Simulation summary

α-cristobalite SiO2(101) surface with 2.4 OSi(CH3)3 and 2.4 OH groups per nm², C atom (in a molecule with no bond to the surface; bonded to 3 H and C) of intact adsorbed butanal, coverage 0.61 per nm² by PBEsol ΔSCF on r2SCAN+rVV10 geometries (remark: its lab check passed, but had no case like this; one of several forms of this termination; at best metastable, as a reacted form is lower) → core-level C 1s binding energy (from the vacuum level of the adsorbate-free surface, calibrated to one measured line) 290.11 eV